1. monoclinic Sr₂Pd₆Sb [#12]: r²SCAN Sb NQCC (absolute value) 105 MHz, highest-frequency Sb NQR line 29.3 MHz